First-principles data

crystal; case; method; remark; log10 of the uptake rate ratio of W(110) to Si3N4 at 250 °C; log10 of the uptake rate ratio of W(110) to Si3N4 at 400 °C; log10 of the uptake rate ratio of W(110) to Si3N4 at 550 °C
clean W(110) vs. a-Si3N4 bearing 4.3 NH2/nm² and 4.3 NH/nm²; "initial uptake of MoCl5 after the inhibitor hexafluoroacetylacetone (enol) (100 Pa; a layer with a one-molecule gap in each cell wherever it stays), precursor supplied at 10 Pa"; transition-state theory on r²SCAN+rVV10 (no better than guessing on published processes); "this method missed its lab check on sticking probabilities; first steps on ideal surfaces, not a film's selectivity; one patch of a glass that a learned potential made; the slab has a lower form; this approach missed its lab check on selectivity; uptake on Si3N4 is rough; uptake on W(110) may be too high"; 3.8; 4.1; 4.2